When an O atom (neighbours Ga at 1.90 Å (which has 4 O), Zn at 1.96 Å (4 O), In at 2.13 Å (5 O), Zn at 2.14 Å (4 O); 2.1 Å from the defect) at an O vacancy (charge +2; the missing O was bonded to 1 Ga and 2 Zn; nearest metals Zn at 2.0 Å, Ga at 2.1 Å, Zn at 2.3 Å, In at 3.5 Å and Ga at 3.6 Å) in amorphous InGaZnO_x (In/Ga/Zn molar ratio 4/2/3) (1 eV line broadening, absolute energy scale set by the measured peak of ZnO) is calculated with r2SCAN with a full core hole (remark: such values missed their lab check; a learned potential made the glass), the O K-edge XANES onset energy at σ = 0.25 Mb is 532.31 eV, the absorption-weighted mean photon energy ⟨E⟩ at the O K edge from 528 to 548 eV is 538.64 eV, the O K-edge XANES peak energy (peak 1 of 3) is 534.6 eV, the E_peak (O K-edge XAS, 2nd of 3 peaks) is 538.6 eV and the E_peak (O K-edge absorption, peak 3 of 3) is 540.9 eV. When the reaction O-H* + O-Al(NMe2)2* → (O)2Al(NMe2)* + HNMe2 (later ligand exchange; following O-H* + Al(NMe2)3 → O-Al(NMe2)2* + HNMe2; the grafted Al is bonded to one O and one OH of the surface) on a-SiO2 slab with a surface OH concentration of 4.1 per nm² (A_cell = 1.45 nm²) is calculated with r2SCAN+rVV10 (remark: one patch of a glass that a learned potential made), the zero-point correction to the activation barrier (from the start of the path) is -0.08 eV. We ran HSE06 on r2SCAN geometries on an In atom (neighbours O at 2.09, 2.10, 2.12 and 2.14 Å; nearest metal Ga at 3.00 Å; 2.56 Å from the defect) at an O vacancy with one H 3.9 Å away (charge 0; as H on metal; the missing O was bonded to 1 In and 2 Ga; the metals nearest to the vacant site are Ga at 1.4 Å, In at 2.2 Å, In at 2.5 Å, In at 2.6 Å and In at 3.6 Å) in amorphous InGaO_x (In/Ga = 3/1) (remark: not checked against measurements; a learned potential made the glass; this method's Ga and In couplings were 30 to 70% too small in two measured radicals; the isotropic part lacks core polarization; this form is never the stable one in HSE06) and found that its isotropic ¹¹⁵In HFCC is 275 MHz, its ¹¹⁵In HFCC (smallest-magnitude principal component) is 255 MHz, its A_mid(¹¹⁵In) (hyperfine principal value of intermediate magnitude) is 255 MHz and its principal value of A(¹¹⁵In) with the largest magnitude is 314 MHz. When O_i near the SiO2/Al0.25Ga0.75N interface, both polar faces of Al0.25Ga0.75N (2.4 Å into the Al0.25Ga0.75N from interface 2, the N face, (000-1), of Al0.25Ga0.75N against SiO2, bonded to 2 Al + 2 Ga at charge +2, bonded to 2 Al + 1 Ga at charge -2) is calculated with r2SCAN meta-GGA (remark: one site in one model; includes a wider rearrangement of the stack; not converged with the cell's size; an unsure charge correction; the same calculation in HSE06 missed its lab check), the spacing of the (q/q−1) and (q+1/q) charge transition levels, U_eff = ε(q/q−1) − ε(q+1/q), at q = -1 is -0.72 eV. When the vacancy–Y complex (VO–YLa) in A-type La2O3 (charge +1, spin 1/2, on the O site with 6 La at a mean 2.73 Å, about Cs symmetry, nucleus: La with 7 O at 2.35 to 2.74 Å, 7.33 Å from the atom with the most spin) is calculated with r2SCAN on HSE06 geometries (remark: the isotropic part lacks core polarization), the ¹³⁹La isotropic hyperfine coupling constant is 11.3 MHz and the anisotropic HF constant b of ¹³⁹La (defined by A∥ = a + 2b) is 0.20 MHz. When a Zn-for-Si substitution (ZnSi) in zinc-blende SiGe (an ordered alloy, charge -1, spin 1/2, about Cs symmetry, nucleus: Ge with 4 Si at 2.40 to 2.41 Å, 3.89 Å from the atom with the most spin, mean of 2 alike) is calculated with HSE06 hybrid DFT (remark: probably depends on the cell's size; the isotropic part lacks core polarization), the smallest-magnitude principal value of the ⁷³Ge hyperfine tensor is -2.06 MHz, the ⁷³Ge principal hyperfine coupling constant of intermediate magnitude is -2.23 MHz and the ⁷³Ge principal hyperfine coupling constant (largest in magnitude) is -8.51 MHz. We ran optB86b-vdW on a bilayer of GaSe-type GaInSe2 (Se-In-Ga-Se from the bottom) on ZrSe2 in AbC BccB stacking (bottom-up stacking notation, uppercase anions, strained into a commensurate 1×1 cell) (remark: not checked against measurements) and found that its electrostatic potential offset between vacuum plateaus (top minus bottom) is 260.4 mV, its wavenumber of the rigid-layer shear mode is 11.0 cm⁻¹ and its rigid-layer breathing mode frequency is 27.8 cm⁻¹. When an N vacancy with added F near the interface of Si3N4 on the polar faces of Al0.25Ga0.75N (amorphous Si3N4 on Al0.25Ga0.75N(0001) (metal polarity), interface 1, 1.2 Å into the Si3N4) is calculated with TASK (remark: one site in one model; shallow levels aren't counted), the equilibrium charge state with EF = E_VBM of Al0.25Ga0.75N is 2 e and the q (EF at Al0.25Ga0.75N CBM) is 0.00 e. When the reaction Rh(C2H4)2(acac)* → Rh(C2H4)(acac)* + C2H4* on Rh(211) precovered with 11.2 B per nm² (1.78 nm² cell, acac: acetylacetonate) is calculated with RPBE//rev-vdW-DF2 (remark: DFT didn't follow the whole path; it binds differently on the clean surface; the top lies below the separated reactants or products), the change in apparent activation energy relative to the clean surface, both measured from the gas phase is -0.60 eV. When an ordered monolayer of the phosphonic acid C11H25O3P (R-PO(OH)2 → RPO3H* + ½ H2, R = undecyl) on adsorbate-free RuAl(110) (Γ = 3.99 molecules nm⁻², 1/cell) is calculated with rev-vdW-DF2 (remark: this kind of calculation missed its lab check; r2SCAN+rVV10's magnetism here may be an artefact; such tilts were far too large), the chain tilt angle from the surface normal is 48 degrees. We ran rev-vdW-DF2//r2SCAN+rVV10 on the etch step (*N)SiF3 + HF(g) + NH3(g) → *NH + NH3(g) + SiF4(g) (HF breaking the last Si-N back bond, with NH3 as the proton's relay; once the site has reacted with 2 HF) on a-Si3N4 with 4.3 NH2/nm² and 4.3 NH/nm² (Si site, reactant r(Si-F) = 1.57, 1.58, 1.59 Å and r(Si-N) = 1.68 Å, rupture of the 1.68 Å bond, A_cell = 1.16 nm²) (remark: r2SCAN+rVV10 missed its lab check on barriers; a higher saddle may lie on the way; a lower path may exist; its edge-sharing tetrahedra may be unusually reactive; one patch of a glass that a learned potential made; one site of one small amorphous model; the reference surface relaxed to a lower form; the surface is metastable, as it has a lower form) and found that its forward barrier from the adsorbed state is 2.36 eV, its TS energy relative to isolated reactants is 0.84 eV and its backward barrier from the surface-bound products is 2.87 eV. When the band of the symmetric Ga-C stretch of CH3 bonded to Ga (one mode per cell) at the reacting site before the step O-GaMe2* + H2O → O-GaMe(OH)* + CH4 (earlier: GaMe3 binds at O-H and loses Me as CH4) on amorphous InGaZnO4 slab bearing 6.9 OH per square nanometer of surface (1.2 nm² per periodic cell) is calculated with DFT (PBEsol) (remark: not checked against measurements; one small patch, and a learned potential made the glass; noisy force constants; rough, from few k-points), the absolute IR intensity A per cell (E ∥ surface, both directions summed) is 54 km/mol. We ran ωB97X-D3(BJ) on the gas-phase ligand-exchange reaction ZnCl2 + SiH2I2 → ZnClI + SiH2ClI and found that its Zn–Cl bond distance (reacting bond, first reactant) is 2.08 Å, its MBO of the reacting Zn–Cl bond in reactant 1 is 1.10, its Hirshfeld charge q_Zn in reactant 1 is 0.56 e, its reacting Si-I bond distance in reactant 2 is 2.41 Å, its Mayer's bond order for the reacting silicon-iodine bond in the second-listed reactant is 1.18 and its q_Hirshfeld(Si) in reactant 2 is 0.24 e. When an O atom (bonded to 1 In, 1 Ga and 1 Zn; 3.60 Å from the defect) at an O vacancy (charge 0; the missing O was bonded to 1 In, 1 Ga and 1 Zn; nearest metals Ga at 1.7 Å, In at 1.8 Å, Zn at 1.9 Å, Ga at 3.7 Å and In at 4.0 Å) in amorphous InGaZnO_x (In/Ga/Zn molar ratio 1/2/1) is calculated with r2SCAN meta-GGA (remark: such values missed their lab check; a learned potential made the glass), the ¹⁷O quadrupolar coupling constant C_Q is 5.35 MHz and the EFG tensor asymmetry is 0.07. When the surface reaction SiH4_ad → SiH3_ad + H_ad on Si-terminated WSi2(112) (tetragonal phase) in the presence of 18.5 coadsorbed W per nm² (slab cell with a surface area of 1.24 nm²) is calculated with rev-vdW-DF2 (remark: this method missed its lab check on clean surfaces' barriers; an adsorbed state may be short-lived; it may split as it lands; the surface itself rearranges; the layer rearranges into a higher form than its reference, and a lower one may exist; the layer is metastable; only an estimate, as no saddle converged), the activation energy (Ea) relative to the adsorbed reactant state is 0.38 eV. We ran PBE0-D3(BJ) on r2SCAN+rVV10 geometries on one Cl2 molecule in GeS2 in the amorphous state (remark: not checked against measurements; a learned potential made the glass; for the intact gas, which may also react with the glass; in some cells the gas reacts beyond the saddle, or the barrier is only a lower bound for its path, or one of the path's saddles is unconfirmed, so the barrier may be too low) and found that its 5-cell median of the bottleneck energy on the easiest permeation path through the glass, relative to the permeant in vacuum is 0.52 eV and its migration barrier from the lowest-energy site to the highest saddle point on the most favorable path through the glass, median across 5 simulation cells is 1.13 eV. When the reaction Si-O + H2S → Si-SH + H-O of one molecule with one Si-O bond in HfSiO4 in the amorphous state (min. found across such bonds) is calculated with r2SCAN on r2SCAN+rVV10 geometries (remark: barely checked against measurements; a learned potential made the glass; probably about 0.2 eV too low, to judge by coupled cluster on molecules; the search is unsure in glasses with a metal; the molecule may have easier ways to react; the attacked bond doesn't fully break; a higher saddle may lie on the way), the reaction barrier measured from the free molecule and the empty glass is 0.48 eV. When Mg on Si's site next to vanadium (V, which isn't a vacancy) on Si's site in 4H-SiC (P63mc) (4H polytype, charge +1, Cs symmetry) is calculated with r2SCAN meta-GGA, the average Mg–C bond length over 4 bonds to the defect Mg is 2.113 Å and the total spin magnetic moment is 2 μ_B. We ran harmonic transition-state theory on RPBE//rev-vdW-DF2 on the reaction C6H6* → cyclo[CCHCHCHCHCH]* + H* on Mo/Si-terminated tetragonal MoSi2(110) and found that its log₁₀(k_−1/s⁻¹), reverse step, per site with θ = 1 for each reacting adsorbate, T = 300 °C is 7.0 and its log10 γ at 300 °C, γ = reaction probability per gas-surface collision is -15.9. We ran ωB97M-V/C-PCM//B3LYP-D4 on the aqueous cleavage of the Si-O bond of SiF3-OAl(OH)3⁻ (a cluster model of a silicate of Al) by HF with H3O⁺ (microsolvated by 3 additional H2O, c(preassociated etchant) = 1 mol/L, associative path) (remark: this method missed its lab check; includes the metal's uptake of water; the metal may hold too few waters; forms with a further bridge, which can be much lower, were left out) and found that its Gibbs free energy change for forming the third intermediate (adduct) from the isolated reactants at 25 °C is -61.5 kJ/mol, its ΔG(INT4) vs. separated reactants (adduct, 25 °C) is -80.2 kJ/mol, its Gibbs energy at 25 °C of the fifth transition state, in which the silicon–oxygen bond breaks, measured from the separate reactants is -40.7 kJ/mol and its ΔG(separated reactants → product complex) at 25 °C is -40.5 kJ/mol. When perovskite BaTiO3:Sc,F (1 Sc_Ti + 1 F_O per 8 f.u.) (T = 0 K, single domain, strain fixed at the zero-stress geometry, most favorable configuration found, SG Cm, pseudocubic a ≤ b ≤ c) is calculated with DFT (PBEsol) (remark: the same calculation in r2SCAN+rVV10 missed its lab check; seems to include a switch that may be irreversible; the cell is polar, so this may be a frozen ferroelectric's response), the dielectric constant along b between fields of ±1 MV/cm is 218, the induced polarization along b at 1 MV/cm (stiffer sense) is 4.23 μC/cm², the stored energy density ∫E dP from 0 to 1 MV/cm along b, on the stiffer side of the P–E curve is 2.00 J/cm³, the induced polarization along b at 1 MV/cm for the field polarity with the larger response is 34.17 μC/cm² and the volumetric capacitive energy density at 1 MV cm⁻¹ along b, for the field sign giving the larger induced polarization is 4.95 J/cm³. When CF3C(O)CC(CF3)O adsorbed on the Ir(100) surface is calculated with optB88-vdW//rev-vdW-DF2 (remark: the same calculation in rev-vdW-DF2 missed its lab check), the ΔEf [H2O(g)/CH4(g)/HF(g)/H2(g) reference] is 8.09 eV. We ran RPBE on r2SCAN geometries on Mg migration by the vacancy mechanism in PtAl2 (Fm-3m) (on Al's site, paired with a vacancy of Al, rich limits set by the pure elements or spontaneous vacancies, ignoring other compounds) (remark: the same calculation in r2SCAN missed its lab check; diffusion in real samples may be far faster) and found that its activation energy of diffusion with equilibrium vacancies, Pt-rich is 1.59 eV and its activation energy of diffusion with equilibrium vacancies, Al-rich is 2.91 eV. We ran DFT (PBEsol) on the band of the bend of CH bonded to two C and Ru (mixed with the bend of OH bonded to two Al; the 5th highest in wavenumber of 5 such; 5 modes per cell) at the reacting site after the step O-H* + Ru(EtCp)2 → O-Ru(EtCp)* + EtCpH on hydroxylated α-Al2O3(0001) with a bridging OH density of 15.3 nm⁻² (1.4 nm² per periodic cell) (remark: such values missed their lab check in r2SCAN+rVV10; the product may have lower forms) and found that its mean harmonic wavenumber weighted by IR intensity is 793 cm⁻¹. We ran r2SCAN-D4/SMD//B3LYP-D4 on the aqueous cleavage of the Si-O bond of Si(OH)2-O in the ring Si(OH)2O(SiH2O)2 (a cluster model of strained SiO2) by HF2⁻ with NH4⁺ (microsolvated by 3 additional H2O, c(preassociated etchant) = 1 mol/L, associative path) (remark: this method missed its lab check) and found that its maximum Gibbs energy rise from the reactants or any minimum to a later transition state at 25 °C is 41.2 kJ/mol and its log10 of the reaction rate per bond in 1/s from the Eyring equation at 25 °C with the preassociated etchant complex at 1 M is 5.6. We ran HSE06 on r2SCAN geometries on an O atom (bonded to 1 In and 2 Zn; 2.08 Å from the defect) at an O vacancy (charge 0; the missing O was bonded to 2 In and 1 Zn; nearest metals In at 1.5 Å, In at 1.9 Å, Zn at 2.1 Å, Zn at 3.6 Å and In at 3.6 Å) in amorphous InZnO_x (In/Zn = 2/1) (remark: such values missed their lab check; a learned potential made the glass; includes a lasting rearrangement of the glass) and found that its ¹⁷O quadrupolar coupling constant C_Q is 4.90 MHz. We ran r2SCAN+rVV10 on a bilayer of HfSSe (S-Hf-Se from the bottom) on HfSe2 sliding from AbC AbC to AbC BcA stacking (sites lettered from the bottom, anions in capitals, strained to a common lattice) (remark: not checked against measurements) and found that its interlayer binding energy (AbC AbC stacking) is 17.28 meV/Å^2, its barrier for layer sliding away from the AbC AbC registry is 26.00 meV per unit cell, its ΔEb/A for sliding out of AbC AbC stacking is 2.174 meV/Å^2, its interlayer sliding barrier out of the AbC BcA stacking is 4.64 meV per unit cell and its peak interlayer shear stress (AbC AbC start) is 420 MPa. We ran DFT (PBEsol) on Mo on the Si site at the tetragonal MoSi2(110)/O-terminated α-quartz SiO2(0001) coincidence interface (1 antisite/1.59 nm², 9:7 surface-cell match, twist angle 19°, strain in SiO2 of 4.4% and 4%) (remark: the same calculation in r2SCAN missed its lab check; an idealized interface, with no sites tried inside the SiO2; the partner has distorted; the fracture surfaces are metastable; the conductor would break within itself first; the bare oxygen-rich face may have a lower form) and found that its change in work of separation per antisite atom from the Rice–Wang model, antisite on the MoSi2 fracture surface, negative for embrittlement is -0.34 eV. We ran DFT (PBEsol) on layered hexagonal phase of AlN containing magnesium at 8.33% and silicon at 8.33% of the cation sites, constrained to stay flat (epitaxially strained to the (0001) plane of the wurtzite phase at -3% biaxial strain, single Al40Mg4Si4N48 SQS) (remark: not checked against measurements) and found that its energy relative to the wurtzite film is 627.4 meV per formula unit. We ran HSE06 on r2SCAN geometries on an O atom (bonded to 1 In, 2 Ga and 1 Zn; to 1 In and 2 Ga without the defect; 2.63 Å from the defect) at interstitial H (charge +1; as a hydroxyl; nearest metals Zn at 2.4 Å, Ga at 2.4 Å, Zn at 2.6 Å, In at 2.7 Å and Ga at 2.8 Å) in amorphous InGaZnO_x (In/Ga/Zn molar ratio 1/1/4) (remark: such values missed their lab check; a learned potential made the glass; includes a lasting rearrangement of the glass) and found that its ¹⁷O quadrupolar coupling constant C_Q is 4.20 MHz. When the Si-O bond-breaking step in the wet etch of SiF3-OTi(OH)3 (cluster model of Ti silicate) by aqueous F⁻ (3 extra explicit H2O, [etchant] = 1 M, associative pathway) is calculated with ωB97M-V/SMD//B3LYP-D4 (remark: this method missed its lab check; the change with temperature is unreliable; the metal has fewer neighbors than in many solids, so may react far more easily than its film; the metal may hold too few waters; forms with a further bridge, which can be much lower, were left out), the maximum Gibbs energy rise from the reactants or any minimum to a later transition state at 80 °C is 43.1 kJ/mol and the log10 of the reaction rate per bond in 1/s from the Eyring equation at 80 °C with 1 M etchant is 6.5. We ran HSE06 on r2SCAN geometries on an In atom (bonded to 6 O; 2.82 Å from the defect) at interstitial H (charge -1; as a hydroxyl; nearest metals In at 2.8 Å, In at 2.8 Å, In at 3.0 Å, In at 3.0 Å and In at 3.2 Å) in amorphous InGaO_x (In/Ga = 2/1) (remark: such values missed their lab check, which had only other elements; a learned potential made the glass; metals trap two of the electrons, and in HSE06 such forms are almost never as stable as charge +1; includes a lasting rearrangement of the glass) and found that its C_Q (e²qQ/h) of ¹¹⁵In is 176 MHz.